DFT results

We ran optB88-vdW//rev-vdW-DF2 on Al(CH₃)Cl₂ on the (0001) surface of cobalt (remark: the same calculation in rev-vdW-DF2 missed its lab check on binding energies; a bond is so stretched that an adsorbate may be little more than its pieces; some starts fell apart, so it may be short-lived) and found that its harmonic free energy of adsorption at 10 Pa (200 °C) is -0.52 eV, its harmonic free energy of adsorption at 10 Pa (300 °C) is -0.27 eV and its harmonic free energy of adsorption at 10 Pa (400 °C) is -0.02 eV. We ran rev-vdW-DF2 on C₆H₆ on (131)-oriented C54 TiSi₂ with a mixed Si/Ti terminating layer (crystal axes chosen so that a < b < c) (remark: this method missed its lab check on binding energies) and found that its harmonic free energy of adsorption at 10 Pa (200 °C) is -0.19 eV, its harmonic free energy of adsorption at 10 Pa (300 °C) is 0.07 eV and its harmonic free energy of adsorption at 10 Pa (400 °C) is 0.32 eV. We ran rev-vdW-DF2 on Al(N(CH3)2)2(hfac) adsorbed on Al/Cu-terminated η2-CuAl(001) (axes b < c < a) (hfac: hexafluoroacetylacetonate) (remark: this method missed its lab check on binding energies) and found that its harmonic free energy of adsorption at 10 Pa (200 °C) is -2.06 eV, its harmonic free energy of adsorption at 10 Pa (300 °C) is -1.70 eV and its harmonic free energy of adsorption at 10 Pa (400 °C) is -1.35 eV. We ran rev-vdW-DF2 on adsorbed CH₃NH₂ on Si-terminated Mo₅Si₃(110) (remark: this method missed its lab check on binding energies) and found that its harmonic free energy of adsorption at 10 Pa (200 °C) is 0.18 eV, its harmonic free energy of adsorption at 10 Pa (300 °C) is 0.42 eV and its harmonic free energy of adsorption at 10 Pa (400 °C) is 0.67 eV.